formula  case  method  remark  dopant or impurity segregation energy, bulk Mo substitutional site as zero (negative if trapped) [eV]
Mg at a Σ17(530)[001] STGB of bcc Mo  substituting for Mo 3.0 Å from the boundary plane, one solute atom per 0.87 nm²  DFT (r2SCAN)  this method missed its lab check  -0.36